Relaxed structures from a DFT study of AlH(CH3) adsorbed on Al-terminated Al3Ti(110) precovered with 15.0 F per nm²

They can include metastable forms and reference structures, such as a clean host or a free molecule. Learned potentials proposed many of the starting structures, and made any amorphous part.

A slab (Al67CF21H4Ti18), relaxed in rev-vdW-DF2 with the first 48 atoms held:
111
Lattice="10.842 0 0 -2.7105 12.9145 0 0 0 27.5" pbc="T T F"
Al 1.355 2.152 6
Al 4.066 2.152 6
Al 6.776 2.152 6
Al 9.487 2.152 6
Al -1.355 6.457 6
Al 1.355 6.457 6
Al 4.066 6.457 6
Al 6.776 6.457 6
Al -1.355 10.762 6
Al 1.355 10.762 6
Al 4.066 10.762 6
Al 6.776 10.762 6
Al 0 0 7.355
Ti 2.711 0 7.355
Al 5.421 0 7.355
Ti 8.132 0 7.355
Ti 0 4.305 7.355
Al 2.71 4.305 7.355
Ti 5.421 4.305 7.355
Al 8.132 4.305 7.355
Al 0 8.61 7.355
Ti 2.711 8.61 7.355
Al 5.421 8.61 7.355
Ti 8.131 8.61 7.355
Al 1.355 2.152 8.71
Al 4.066 2.152 8.71
Al 6.776 2.152 8.71
Al 9.487 2.152 8.71
Al -1.355 6.457 8.71
Al 1.355 6.457 8.71
Al 4.066 6.457 8.71
Al 6.776 6.457 8.71
Al -1.355 10.762 8.71
Al 1.355 10.762 8.71
Al 4.066 10.762 8.71
Al 6.776 10.762 8.71
Ti 0 0 10.066
Al 2.711 0 10.066
Ti 5.421 0 10.066
Al 8.132 0 10.066
Al 0 4.305 10.066
Ti 2.71 4.305 10.066
Al 5.421 4.305 10.066
Ti 8.132 4.305 10.066
Ti 0 8.61 10.066
Al 2.711 8.61 10.066
Ti 5.421 8.61 10.066
Al 8.131 8.61 10.066
Al 1.383 2.188 11.422
Al 4.072 2.168 11.431
Al 4.042 6.426 11.351
Al 1.346 6.454 11.407
Al 9.464 6.457 11.418
Al 1.354 10.759 11.428
Al 6.79 2.183 11.487
Al 6.767 6.472 11.486
Al 4.057 10.744 11.474
Al -1.358 10.769 11.498
Al 9.475 2.169 11.576
Al 6.772 10.744 11.557
Ti 2.681 0.031 12.728
Al 0.075 0.136 12.702
Ti -0.02 4.381 12.683
Al 2.749 4.365 12.736
Al 5.317 8.536 12.693
Ti 2.704 8.582 12.707
Ti 8.098 8.594 12.702
Ti 5.435 12.887 12.71
Al 5.288 0.018 12.801
Ti 5.435 4.362 12.786
Al 8.132 4.37 12.804
Al 0.103 8.6 12.787
F 6.598 0.036 14.047
Al 4.046 6.418 13.994
F -1.201 8.469 14.05
Al 3.959 2.161 14.194
Al 1.385 6.552 14.21
Al 1.452 10.708 14.189
F 0.677 3.175 14.41
Al 6.756 10.598 14.371
F 6.31 12.338 14.532
F 7.198 8.829 14.59
Al 9.629 2.775 14.663
Al 6.459 2.977 14.803
Al -1.089 5.598 14.814
Al -1.015 11.666 14.831
Al 1.423 1.431 14.884
Al 6.453 5.663 15.023
Al 3.714 9.428 15.006
F 8.012 2.156 15.256
F 2.785 6.132 15.383
F 8.174 6.285 15.363
F 5.305 10.258 15.403
F 8.256 10.934 15.36
F 0.112 10.468 15.543
F 10.517 1.51 15.609
F 5.277 1.871 15.566
F 2.735 2.415 15.642
F 2.688 10.818 15.608
F 0.122 6.618 15.674
F 9.666 4.132 15.941
F 1.628 0.03 16.122
F 6.647 4.216 16.164
F 5.852 6.728 16.386
F 3.863 8.54 16.586
H 7.105 9.245 17.549
Al 5.049 7.709 17.714
C 6.359 9.011 18.326
H 4.194 6.691 18.564
H 5.887 9.96 18.623
H 6.911 8.639 19.203

A slab (Al67CF21H4Ti18), relaxed in rev-vdW-DF2 with the first 48 atoms held:
111
Lattice="10.842 0 0 -2.7105 12.9145 0 0 0 27.5" pbc="T T F"
Al 1.355 2.152 6
Al 4.066 2.152 6
Al 6.776 2.152 6
Al 9.487 2.152 6
Al -1.355 6.457 6
Al 1.355 6.457 6
Al 4.066 6.457 6
Al 6.776 6.457 6
Al -1.355 10.762 6
Al 1.355 10.762 6
Al 4.066 10.762 6
Al 6.776 10.762 6
Al 0 0 7.355
Ti 2.711 0 7.355
Al 5.421 0 7.355
Ti 8.132 0 7.355
Ti 0 4.305 7.355
Al 2.71 4.305 7.355
Ti 5.421 4.305 7.355
Al 8.132 4.305 7.355
Al 0 8.61 7.355
Ti 2.711 8.61 7.355
Al 5.421 8.61 7.355
Ti 8.131 8.61 7.355
Al 1.355 2.152 8.71
Al 4.066 2.152 8.71
Al 6.776 2.152 8.71
Al 9.487 2.152 8.71
Al -1.355 6.457 8.71
Al 1.355 6.457 8.71
Al 4.066 6.457 8.71
Al 6.776 6.457 8.71
Al -1.355 10.762 8.71
Al 1.355 10.762 8.71
Al 4.066 10.762 8.71
Al 6.776 10.762 8.71
Ti 0 0 10.066
Al 2.711 0 10.066
Ti 5.421 0 10.066
Al 8.132 0 10.066
Al 0 4.305 10.066
Ti 2.71 4.305 10.066
Al 5.421 4.305 10.066
Ti 8.132 4.305 10.066
Ti 0 8.61 10.066
Al 2.711 8.61 10.066
Ti 5.421 8.61 10.066
Al 8.131 8.61 10.066
Al 1.386 2.184 11.429
Al 4.078 2.157 11.424
Al 4.052 6.447 11.412
Al 9.459 6.449 11.416
Al 1.353 6.462 11.409
Al 1.339 10.756 11.361
Al 6.79 2.163 11.475
Al 6.758 6.485 11.522
Al -1.36 10.759 11.502
Al 4.047 10.767 11.455
Al 9.482 2.151 11.563
Al 6.772 10.75 11.553
Ti 2.674 0.023 12.72
Al 0.064 0.119 12.707
Ti 5.444 4.318 12.719
Ti -0.008 4.383 12.682
Al 5.309 8.648 12.684
Ti 8.094 8.6 12.712
Ti 5.434 12.874 12.729
Al 8.148 4.305 12.779
Al 2.77 4.393 12.758
Al 0.092 8.571 12.761
Ti 2.697 8.638 12.768
Al 2.57 12.899 12.822
F -1.188 8.43 14.042
Al 1.359 10.696 14.01
F 6.588 0.073 14.065
Al 3.932 2.18 14.179
Al 1.396 6.542 14.208
Al 4.103 6.52 14.169
F 0.644 3.161 14.398
Al 6.743 10.544 14.43
F 7.268 8.812 14.616
F 6.244 12.26 14.567
Al 9.603 2.766 14.671
Al 6.438 2.97 14.789
Al -1.09 5.606 14.807
Al 6.551 5.606 14.796
Al -1.005 11.675 14.85
Al 1.405 1.43 14.875
Al 3.636 9.501 15.109
F 7.987 2.165 15.291
F 2.758 6.075 15.394
F 8.164 6.298 15.356
F 8.269 10.94 15.372
F 5.324 10.137 15.486
F 0.184 10.517 15.543
F 10.497 1.498 15.607
F 5.239 1.901 15.571
F 2.705 2.43 15.629
F 5.403 6.741 15.578
F 0.123 6.618 15.671
F 9.657 4.138 15.931
F 1.633 0.043 16.131
F 6.628 4.282 16.092
F 2.947 10.822 16.324
F 3.572 8.566 16.699
H 0.589 8.804 17.65
Al 2.929 9.833 17.885
C 1.126 9.364 18.431
H 0.527 10.261 18.659
H 4.124 10.332 18.793
H 1.134 8.745 19.341

A slab (Al67CF21H4Ti18), relaxed in rev-vdW-DF2 with the first 48 atoms held:
111
Lattice="10.842 0 0 -2.7105 12.9145 0 0 0 27.5" pbc="T T F"
Al 1.355 2.152 6
Al 4.066 2.152 6
Al 6.776 2.152 6
Al 9.487 2.152 6
Al -1.355 6.457 6
Al 1.355 6.457 6
Al 4.066 6.457 6
Al 6.776 6.457 6
Al -1.355 10.762 6
Al 1.355 10.762 6
Al 4.066 10.762 6
Al 6.776 10.762 6
Al 0 0 7.355
Ti 2.711 0 7.355
Al 5.421 0 7.355
Ti 8.132 0 7.355
Ti 0 4.305 7.355
Al 2.71 4.305 7.355
Ti 5.421 4.305 7.355
Al 8.132 4.305 7.355
Al 0 8.61 7.355
Ti 2.711 8.61 7.355
Al 5.421 8.61 7.355
Ti 8.131 8.61 7.355
Al 1.355 2.152 8.71
Al 4.066 2.152 8.71
Al 6.776 2.152 8.71
Al 9.487 2.152 8.71
Al -1.355 6.457 8.71
Al 1.355 6.457 8.71
Al 4.066 6.457 8.71
Al 6.776 6.457 8.71
Al -1.355 10.762 8.71
Al 1.355 10.762 8.71
Al 4.066 10.762 8.71
Al 6.776 10.762 8.71
Ti 0 0 10.066
Al 2.711 0 10.066
Ti 5.421 0 10.066
Al 8.132 0 10.066
Al 0 4.305 10.066
Ti 2.71 4.305 10.066
Al 5.421 4.305 10.066
Ti 8.132 4.305 10.066
Ti 0 8.61 10.066
Al 2.711 8.61 10.066
Ti 5.421 8.61 10.066
Al 8.131 8.61 10.066
Al 1.348 6.474 11.326
Al 6.803 2.136 11.429
Al 4.068 2.151 11.387
Al 9.45 6.454 11.44
Al 1.349 10.782 11.392
Al 1.385 2.222 11.466
Al 9.511 2.164 11.537
Al 4.052 6.408 11.495
Al 6.762 6.446 11.537
Al 6.779 10.749 11.548
Al 4.064 10.759 11.472
Al -1.348 10.742 11.561
Ti 5.475 4.2 12.627
Al 0.084 0.136 12.691
Ti 2.67 0.053 12.739
Al 5.329 8.501 12.704
Ti 2.714 8.632 12.736
Ti 8.098 8.596 12.733
Ti 5.431 12.912 12.662
Al 5.285 0.063 12.795
Al 8.16 4.231 12.809
Al 2.799 4.345 12.785
Ti -0.006 4.44 12.786
Al 0.104 8.607 12.785
F 6.621 0.04 14.034
Al 1.515 6.413 13.951
Al 1.292 10.794 14.13
Al 3.956 2.193 14.179
F -1.249 8.09 14.255
Al 6.804 10.741 14.332
F 6.428 12.521 14.441
Al -1.187 6.216 14.482
F 0.627 3.334 14.615
F 7.203 8.986 14.59
Al 6.343 5.595 14.658
Al 6.458 2.966 14.759
Al 3.727 9.951 14.828
Al 1.415 1.533 14.874
Al 9.613 2.953 14.88
Al 3.736 7.336 14.913
Al -1.038 11.773 14.893
F 7.906 6.381 15.109
F 7.993 2.176 15.297
F 5.328 10.558 15.389
F 8.23 11.062 15.422
F 10.496 1.504 15.533
F 5.268 1.899 15.558
F 2.752 2.475 15.642
F 2.481 6.258 15.631
F 5.23 6.624 15.649
F 0.027 10.496 15.568
F 2.577 11.107 15.551
F 6.576 4.314 16.014
F 1.636 0.147 16.156
F 3.749 8.677 16.167
F -0.685 6.339 16.257
F 9.593 3.8 16.478
H 1.725 4.368 17.39
Al -0.72 5.133 17.631
C 1.084 4.719 18.213
H 8.857 5.488 18.508
H 1.579 5.6 18.653
H 1.08 3.936 18.989

A slab (Al67CF21H4Ti18), relaxed in rev-vdW-DF2 with the first 48 atoms held:
111
Lattice="10.842 0 0 -2.7105 12.9145 0 0 0 27.5" pbc="T T F"
Al 1.355 2.152 6
Al 4.066 2.152 6
Al 6.776 2.152 6
Al 9.487 2.152 6
Al -1.355 6.457 6
Al 1.355 6.457 6
Al 4.066 6.457 6
Al 6.776 6.457 6
Al -1.355 10.762 6
Al 1.355 10.762 6
Al 4.066 10.762 6
Al 6.776 10.762 6
Al 0 0 7.355
Ti 2.711 0 7.355
Al 5.421 0 7.355
Ti 8.132 0 7.355
Ti 0 4.305 7.355
Al 2.71 4.305 7.355
Ti 5.421 4.305 7.355
Al 8.132 4.305 7.355
Al 0 8.61 7.355
Ti 2.711 8.61 7.355
Al 5.421 8.61 7.355
Ti 8.131 8.61 7.355
Al 1.355 2.152 8.71
Al 4.066 2.152 8.71
Al 6.776 2.152 8.71
Al 9.487 2.152 8.71
Al -1.355 6.457 8.71
Al 1.355 6.457 8.71
Al 4.066 6.457 8.71
Al 6.776 6.457 8.71
Al -1.355 10.762 8.71
Al 1.355 10.762 8.71
Al 4.066 10.762 8.71
Al 6.776 10.762 8.71
Ti 0 0 10.066
Al 2.711 0 10.066
Ti 5.421 0 10.066
Al 8.132 0 10.066
Al 0 4.305 10.066
Ti 2.71 4.305 10.066
Al 5.421 4.305 10.066
Ti 8.132 4.305 10.066
Ti 0 8.61 10.066
Al 2.711 8.61 10.066
Ti 5.421 8.61 10.066
Al 8.131 8.61 10.066
Al 1.384 2.183 11.43
Al 4.077 2.157 11.424
Al 4.051 6.447 11.412
Al 9.459 6.448 11.415
Al 1.352 6.462 11.41
Al 1.34 10.757 11.36
Al 6.79 2.164 11.475
Al 6.757 6.485 11.521
Al -1.36 10.758 11.502
Al 4.047 10.768 11.455
Al 9.48 2.15 11.565
Al 6.774 10.749 11.553
Ti 2.673 0.021 12.722
Al 0.063 0.115 12.708
Ti 5.442 4.319 12.72
Ti -0.01 4.382 12.681
Ti 8.095 8.598 12.713
Al 5.311 8.65 12.682
Ti 5.434 12.871 12.73
Al 8.146 4.305 12.78
Al 2.768 4.394 12.759
Al 0.094 8.573 12.758
Ti 2.698 8.64 12.768
Al 2.568 12.901 12.821
F -1.182 8.422 14.038
Al 1.353 10.698 14.01
F 6.586 0.081 14.063
Al 3.93 2.18 14.179
Al 1.396 6.544 14.21
Al 4.103 6.528 14.169
F 0.64 3.159 14.397
Al 6.75 10.534 14.429
F 7.287 8.806 14.619
F 6.231 12.244 14.571
Al 9.598 2.764 14.669
Al 6.434 2.973 14.791
Al -1.093 5.605 14.806
Al 6.547 5.61 14.799
Al 1.402 1.43 14.874
Al -1.001 11.675 14.861
Al 3.635 9.518 15.099
F 7.983 2.167 15.295
F 2.76 6.082 15.394
F 8.161 6.296 15.359
F 8.27 10.942 15.377
F 5.339 10.109 15.49
F 10.491 1.495 15.605
F 5.237 1.902 15.573
F 2.702 2.432 15.627
F 5.401 6.75 15.582
F 0.192 10.519 15.551
F 0.124 6.612 15.666
F 9.654 4.136 15.93
F 1.631 0.048 16.135
F 6.622 4.285 16.095
F 2.997 10.908 16.271
F 3.513 8.634 16.714
Al 2.983 9.983 17.867
H 1.488 9.717 18.304
H 5.4 10.662 18.402
C 4.474 10.534 18.983
H 4.267 11.491 19.488
H 4.679 9.796 19.775
